r²SCAN gives LaZrCo2Ge2 in #164 a density of 7.430 g/cm^3, a mean nearest-neighbour distance of 2.592 angstrom, a lattice parameter a of 4.213 angstrom, a lattice constant c of 7.173 angstrom and a mean distance between the cobalt site and the 7 closest atoms of 2.546 angstrom.
GGA-PBEsol predicts that Co3Ni3Ru2 in #47 has a density of 10.47 g/cm^3, a mean nearest-neighbour distance of 2.491 angstrom, a lattice parameter a of 3.513 angstrom, a unit-cell parameter b of 3.533 angstrom, a lattice constant c of 7.096 angstrom and a mean distance between the ruthenium site and the 12 closest atoms of 2.497 angstrom.